Compound & Case & Functional & Remark & Result \\
\hline
H$_{2}$ on unpassivated, bare Cu(100) & molecularly adsorbed at 0.99 per nm² & r2SCAN+rVV10 & - & deformation energy of the surface 0.03 eV; deformation energy of the adsorbate 0.03 eV; interaction energy of the deformed adsorbate and surface -0.14 eV; nonlocal dispersion term of the adsorption energy -0.06 eV; zero-point energy change on adsorption 0.08 eV; highest harmonic wavenumber of the adsorbate 3753 cm-1 \\
adsorbed NF$_{3}$ on clean InP(110) & molecularly adsorbed at 0.68 per nm² & r2SCAN+rVV10 & at best metastable, as a reacted form is lower in r2SCAN+rVV10 & deformation energy of the surface 0.00 eV; deformation energy of the adsorbate 0.01 eV; interaction energy of the deformed adsorbate and surface -0.28 eV; nonlocal dispersion term of the adsorption energy -0.15 eV; zero-point energy change on adsorption 0.02 eV; highest harmonic wavenumber of the adsorbate 1054 cm-1 \\
NH$_{2}$ on hexagonal La$_{2}$O$_{3}$(0001) fluorinated to 15.0 F per nm² & molecularly adsorbed at 0.83 per nm² & r2SCAN+rVV10 & one of several forms of this termination; the surface is metastable, as it has a lower form & deformation energy of the surface 0.05 eV; deformation energy of the adsorbate 0.02 eV; interaction energy of the deformed adsorbate and surface -0.82 eV; nonlocal dispersion term of the adsorption energy -0.09 eV; zero-point energy change on adsorption 0.08 eV; highest harmonic wavenumber of the adsorbate 3518 cm-1 \\
acetylacetone (enol) adsorbed on hydroxylated monoclinic ZrO2(001), with 7.5 bridging OH per nm² & molecularly adsorbed at 0.93 per nm² & r2SCAN+rVV10 & at best metastable, as a reacted form is lower in r2SCAN+rVV10 & deformation energy of the surface 0.38 eV; deformation energy of the adsorbate 0.71 eV; interaction energy of the deformed adsorbate and surface -2.22 eV; nonlocal dispersion term of the adsorption energy -0.38 eV \\
H$_{2}$ + bare rutile TiO$_{2}$(110) system & molecularly adsorbed at 0.87 per nm² & r2SCAN+rVV10 & - & deformation energy of the surface 0.01 eV; deformation energy of the adsorbate 0.00 eV; interaction energy of the deformed adsorbate and surface -0.21 eV; nonlocal dispersion term of the adsorption energy -0.06 eV; zero-point energy change on adsorption 0.10 eV; highest harmonic wavenumber of the adsorbate 4282 cm-1 \\
O$_{2}$ on clean sphalerite-structure ZnS(110) & molecularly adsorbed at 0.82 per nm² & r2SCAN+rVV10 & - & deformation energy of the surface 0.01 eV; deformation energy of the adsorbate 0.00 eV; interaction energy of the deformed adsorbate and surface -0.21 eV; nonlocal dispersion term of the adsorption energy -0.10 eV; zero-point energy change on adsorption 0.02 eV; highest harmonic wavenumber of the adsorbate 1604 cm-1 \\
pyridine adsorbed on amorphous Ta2O5 with 4.7 OH per nm² & molecularly adsorbed at 0.79 per nm² & r2SCAN+rVV10 & distant slab atoms move, so it may depend on the cell's size; one small patch, and a learned potential made the glass; the surface is metastable, as it has a lower form & deformation energy of the surface 0.52 eV; deformation energy of the adsorbate 0.03 eV; interaction energy of the deformed adsorbate and surface -2.04 eV; nonlocal dispersion term of the adsorption energy -0.46 eV \\
octafluorocyclobutane adsorbed on bare Ta(110) & coverage 0.81 per nm², intact & r2SCAN+rVV10 & - & deformation energy of the surface 0.00 eV; deformation energy of the adsorbate 0.01 eV; interaction energy of the deformed adsorbate and surface -0.37 eV; nonlocal dispersion term of the adsorption energy -0.31 eV \\
SF6 adsorbed on bare Ni(111) & coverage 1.20 per nm², intact & r2SCAN+rVV10 & at best metastable, as a reacted form is lower in r2SCAN+rVV10 & deformation energy of the surface 0.00 eV; deformation energy of the adsorbate 0.00 eV; interaction energy of the deformed adsorbate and surface -0.29 eV; nonlocal dispersion term of the adsorption energy -0.23 eV \\
SiMe3Cl adsorbed on bare tetragonal SrTiO3(001), TiO2-ended & molecularly adsorbed at 0.83 per nm² & r2SCAN+rVV10 & the real surface's reconstruction is left out; at best metastable, as a reacted form is lower in r2SCAN+rVV10 & deformation energy of the surface 0.06 eV; deformation energy of the adsorbate 0.10 eV; interaction energy of the deformed adsorbate and surface -0.96 eV; nonlocal dispersion term of the adsorption energy -0.38 eV \\
adsorbed CF$_{2}$ on bare amorphous Al$_{2}$O$_{3}$ & molecularly adsorbed at 0.90 per nm² & r2SCAN+rVV10 & one small patch, and a learned potential made the glass; at best metastable, as a reacted form is lower in r2SCAN+rVV10 & deformation energy of the surface 0.88 eV; deformation energy of the adsorbate 0.10 eV; interaction energy of the deformed adsorbate and surface -2.68 eV; nonlocal dispersion term of the adsorption energy -0.12 eV; zero-point energy change on adsorption 0.10 eV; highest harmonic wavenumber of the adsorbate 1211 cm-1 \\
C$_{2}$H$_{6}$ adsorption complex on hydroxylated rutile SnO$_{2}$(110) (4.7 terminal OH/nm², 4.7 bridging OH/nm²) & molecularly adsorbed at 0.78 per nm² & r2SCAN+rVV10 & - & deformation energy of the surface 0.00 eV; deformation energy of the adsorbate 0.00 eV; interaction energy of the deformed adsorbate and surface -0.26 eV; nonlocal dispersion term of the adsorption energy -0.17 eV \\
CF2 adsorbed on α-cristobalite SiO2(101) with 4.9 Cl per nm² & coverage 0.61 per nm², intact & r2SCAN+rVV10 & at best metastable, as a reacted form is lower in r2SCAN+rVV10 & deformation energy of the surface 0.02 eV; deformation energy of the adsorbate 0.00 eV; interaction energy of the deformed adsorbate and surface -0.27 eV; nonlocal dispersion term of the adsorption energy -0.15 eV; zero-point energy change on adsorption 0.03 eV; highest harmonic wavenumber of the adsorbate 1216 cm-1 \\
CH3 adsorbed on Si(111), with one H on each top Si atom & coverage 0.87 per nm², intact & r2SCAN+rVV10 & at best metastable, as a reacted form is lower in r2SCAN+rVV10; a bond of the surface opens & deformation energy of the surface 2.10 eV; deformation energy of the adsorbate 0.37 eV; interaction energy of the deformed adsorbate and surface -2.95 eV; nonlocal dispersion term of the adsorption energy -0.12 eV; zero-point energy change on adsorption 0.18 eV; highest harmonic wavenumber of the adsorbate 3138 cm-1 \\
CF2 adsorbed on AlN(0001), with three F for every four top Al atoms & coverage 1.00 per nm², intact & r2SCAN+rVV10 & the slab has an unscreened polarization field; at best metastable, as a reacted form is lower in r2SCAN+rVV10; a bond of the surface opens & deformation energy of the surface 0.48 eV; deformation energy of the adsorbate 0.12 eV; interaction energy of the deformed adsorbate and surface -2.38 eV; nonlocal dispersion term of the adsorption energy -0.17 eV; zero-point energy change on adsorption 0.10 eV; highest harmonic wavenumber of the adsorbate 1390 cm-1 \\
hydroxylated monoclinic HfO$_{2}$(001) (7.6 bridging OH per nm²) with adsorbed MoF$_{6}$ & molecularly adsorbed at 0.95 per nm² & r2SCAN+rVV10 & at best metastable, as a reacted form is lower in r2SCAN+rVV10 & deformation energy of the surface 1.32 eV; deformation energy of the adsorbate 2.75 eV; interaction energy of the deformed adsorbate and surface -5.73 eV; nonlocal dispersion term of the adsorption energy -0.46 eV \\
RuCp2 adsorbed on β-Si3N4(0001) with 6.0 Cl and 6.0 NH per nm² & molecularly adsorbed at 0.67 per nm² & r2SCAN+rVV10 & - & deformation energy of the surface 0.00 eV; deformation energy of the adsorbate 0.00 eV; interaction energy of the deformed adsorbate and surface -0.42 eV; nonlocal dispersion term of the adsorption energy -0.35 eV \\
AsH3 adsorbed on bare GaN(10-10) & coverage 1.01 per nm², intact & r2SCAN+rVV10 & - & deformation energy of the surface 0.14 eV; deformation energy of the adsorbate 0.11 eV; interaction energy of the deformed adsorbate and surface -1.13 eV; nonlocal dispersion term of the adsorption energy -0.21 eV; zero-point energy change on adsorption 0.07 eV; highest harmonic wavenumber of the adsorbate 2296 cm-1 \\
aniline adsorbed on bare 4H-SiC(11-20) & molecularly adsorbed at 0.93 per nm² & r2SCAN+rVV10 & - & deformation energy of the surface 2.01 eV; deformation energy of the adsorbate 8.46 eV; interaction energy of the deformed adsorbate and surface -14.98 eV; nonlocal dispersion term of the adsorption energy -0.66 eV \\
TDMAZ adsorbed on the bare Pd(111) surface & molecularly adsorbed at 0.95 per nm² & r2SCAN+rVV10 & - & deformation energy of the surface 0.11 eV; deformation energy of the adsorbate 2.66 eV; interaction energy of the deformed adsorbate and surface -6.51 eV; nonlocal dispersion term of the adsorption energy -1.40 eV \\
SF$_{6}$ on the (0001) surface of θ-TaN with a full NH layer in the positions of the next N & molecularly adsorbed at 1.12 per nm² & r2SCAN+rVV10 & an idealized termination; at best metastable, as a reacted form is lower in r2SCAN+rVV10 & deformation energy of the surface 0.00 eV; deformation energy of the adsorbate 0.00 eV; interaction energy of the deformed adsorbate and surface -0.26 eV; nonlocal dispersion term of the adsorption energy -0.21 eV \\
EtOH adsorbed on Pt(111), with a quarter layer of O in fcc hollows (2×2) & molecularly adsorbed at 0.94 per nm² & r2SCAN+rVV10 & - & deformation energy of the surface 0.06 eV; deformation energy of the adsorbate 0.04 eV; interaction energy of the deformed adsorbate and surface -0.98 eV; nonlocal dispersion term of the adsorption energy -0.36 eV \\
CH4 adsorbed on diamond(111), with one H on each top C atom & coverage 1.14 per nm², intact & r2SCAN+rVV10 & - & deformation energy of the surface 0.00 eV; deformation energy of the adsorbate 0.00 eV; interaction energy of the deformed adsorbate and surface -0.12 eV; nonlocal dispersion term of the adsorption energy -0.09 eV; zero-point energy change on adsorption 0.02 eV; highest harmonic wavenumber of the adsorbate 3145 cm-1 \\
O$_{3}$ adsorption on SH- and H-covered Ge(100)-2×1, one SH and one H per dimer, all SH on the same side of the row & molecularly adsorbed at 0.78 per nm² & r2SCAN+rVV10 & at best metastable, as a reacted form is lower in r2SCAN+rVV10; a bond of the surface opens & deformation energy of the surface 2.42 eV; deformation energy of the adsorbate 1.33 eV; interaction energy of the deformed adsorbate and surface -5.04 eV; nonlocal dispersion term of the adsorption energy -0.24 eV; zero-point energy change on adsorption 0.03 eV; highest harmonic wavenumber of the adsorbate 898 cm-1 \\